Simulation summary

crystal	space group	functional	result
monoclinic CeRuSi2	P2_1/m, No. 11	r²SCAN	⟨V_Bader⟩(Ce) 20.3 Å^3; ⟨V_Bader⟩(Ru) 19.9 Å^3; ⟨V_Bader⟩(Si) 16.8 Å^3
orthorhombic CuNi2Se4	Cmmm, No. 65	r²SCAN	total magnetic moment per atom 0.00 μ_B/atom
monoclinic ordered Rb0.5Li0.5F	C2/c, No. 15	r2SCAN + spin-orbit coupling	spin-splitting energy ΔE (VB) 0.00 meV; k-linear spin-splitting coefficient of the valence band 0.00 eV Å; energy separation of the spin-split conduction bands 0.00 meV; spin-splitting strength α in the conduction band 0.00 eV Å
monoclinic Ba2Sr5Au4	C2/m, No. 12	r²SCAN	average volume per atom 37.0 Å^3/atom
tetragonal DyAu2Si2	I4/mmm, No. 139	r²SCAN	bare Drude plasma energy 5.06 eV; lowest plasmon energy 15.46 eV; opaque-surface solar absorptance α_sol 45 %; VLT (10 nm film) 24 %; width of the photon-energy range with hyperbolic dispersion 0.00 eV; average interband ε₂ between 800 and 2500 nm 24
triclinic C21H48N3NaZn	P1, No. 1	r2SCAN+rVV10	NN C–H separation 1.09 Å; NN C–N separation 1.46 Å; closest C–C contact distance 1.52 Å; NN Zn–N separation 2.04 Å; NN Na–N separation 2.34 Å
tetragonal ordered Ba0.75Ca0.25Ag	P4/mmm, No. 123	r²SCAN	average volume per atom 31.6 Å^3/atom
tetragonal LiPaAsN	P4/nmm, No. 129	r2SCAN shifted to the HSE06 gap	calculated excess of the optical onset over the energy gap 0.26 eV; lowest photon energy with direct absorption coefficient α_dir ≥ 10 μm⁻¹ 1.50 eV; direct contribution to the absorption coefficient at 589 nm 42 per μm; ideal solar cell efficiency for a 0.5 μm thick absorber with direct absorption only 10.9 %